Simulation summary

## AlIn<sub>5</sub>As<sub>4</sub>P<sub>2</sub> [No. 1]
r2SCAN results
hole effective mass m<sub>h</sub>* harmonically averaged over directions: 0.174 m0
excess enthalpy over a mechanical mixture of R3 In<sub>5</sub>AlAs<sub>6</sub> and R3 In<sub>5</sub>AlP<sub>6</sub>: 4.018 meV/atom

## HgPb<sub>2</sub>S<sub>2</sub>I<sub>2</sub> [No. 12]
PBEsol results
lowest optical phonon frequency at Γ (imaginary shown as negative): 30.41 1/cm

## Cd<sub>3</sub>MgSTe<sub>3</sub> [No. 156], (11-20)-oriented surface, 11.1 Å slab
mBEEF results
remark: doubtful: it includes the strain energy of another functional's geometry
specific surface energy: 0.16 J/m^2

## NbSn2S6 [C2/m], sheet, 1 layer
SOGGA results
remark: doubtful: it includes the strain energy of another functional's geometry
heat of formation: -0.58 eV atom⁻¹

## Si<sub>2</sub>CN<sub>4</sub> [No. 7], substitutional Cr on the Si site (Cr<sub>Si</sub>), sublattice concentration 1/8
r2SCAN results
substitutional energy: 2.91 eV

## Fe<sub>3</sub>B [No. 62]
HSE06 results
electronic DOS in a window of about ±0.4 eV centered on the Fermi energy: 0.248 states/eV per atom
spin polarization near E<sub>F</sub>: -23.90 %
largest atomic spin magnetic moment: 2.923 Bohr magnetons

## Na<sub>4</sub>RbCsP<sub>2</sub> [No. 25]
HSE06 results
calculated band gap: 0.83 eV

## InZnPS [No. 160], (11-20)-oriented surface, 8.0 Å slab
PET-MAD-S 1.6 (machine-learned potential) results
specific surface energy: 0.56 J/m^2

## Sr2In [I4/mmm], neutral In vacancy, 27-atom cell
mTASK results
electronic DOS in a window of about ±0.4 eV centered on the Fermi energy: 0.616 states/eV per atom

## Al<sub>2</sub>ZnY<sub>8</sub> [No. 12], (100)-oriented surface, 8.8 Å slab
r2SCAN results
mean nearest-neighbour distance: 2.987 Å
slab thickness between the outermost nuclei: 6.843 Å
closest atom–atom distance: 2.981 Å

## Sn<sub>2</sub>Pd<sub>6</sub>Sc [No. 189]
SevenNet-0 (machine-learned potential) results
remark: without LO-TO splitting
highest-frequency Γ mode without LO–TO splitting: 214 1/cm

## PbCa<sub>4</sub>Te<sub>5</sub> [No. 139], (001)-oriented surface, 15.8 Å slab
PBEsol results
specific surface energy: 0.36 J/m^2

## RuV<sub>2</sub> [No. 63], (010)-oriented surface, 12.6 Å slab
r2SCAN results
specific surface energy: 2.58 J/m^2

## HgPdCs<sub>2</sub>Cl<sub>6</sub> [No. 139], (100)-oriented surface, 7.4 Å slab
HSE03 results
E<sub>vac</sub> − E<sub>CBM</sub>: 3.81 eV

## CdMg<sub>2</sub>S<sub>2</sub>Se [No. 36], (010)-oriented surface, 10.7 Å slab
HISS results
calculated band gap: 3.81 eV

## PtY<sub>2</sub>Te [No. 160], (11-20)-oriented surface, 12.4 Å slab
LDA results
remark: doubtful: it includes the strain energy of another functional's geometry
specific surface energy: 1.15 J/m^2

## InAuMgCa, slab cut parallel to the (110) plane, thickness: approx. 12 Å, indexing: ordered cell, substitution: Zn for outermost In
HSE06 results
calculated band gap: 0.00 eV

## GaRu<sub>6</sub>Ge [No. 187]
HISS results
cell volume per atom: 13.3 Å^3/atom

## CuScSrTe<sub>3</sub> [No. 63]
HSE06 results
unit-cell parameter a: 4.261 Å
lattice parameter b: 14.36 Å
lattice parameter c: 10.96 Å
density: 5.734 g/cc
mean nearest-neighbour distance: 2.800 Å
closest atom–atom distance: 2.623 Å

## InCuTe<sub>2</sub> [No. 160], neutral In-site vacancy (V<sub>In</sub>), 28-atom simulation cell, with respect to the elemental phases
r2SCAN results
energy of formation: 1.25 eV

## CuNiCa<sub>2</sub> [No. 160], (11-20)-oriented surface, 6.1 Å slab
r2SCAN results
specific surface energy: 0.90 J/m^2

## Ni<sub>4</sub>Co<sub>5</sub>Ru [No. 6]
MACE-MPA-0 (machine-learned potential) results
bulk modulus B<sub>0</sub>: 215 GPa

## CdPbBr<sub>2</sub>I<sub>2</sub> [No. 12], two-dimensional crystal, 2-layer
N12 results
E<sub>vac</sub> − E<sub>CBM</sub>: 3.61 eV

## Sn<sub>4</sub>Ir [No. 68], (010)-oriented surface, 17.2 Å slab
r2SCAN+SOC results
remark: doubtful
electronic DOS in a window of about ±0.2 eV centered on the Fermi energy: 0.340 states/eV per atom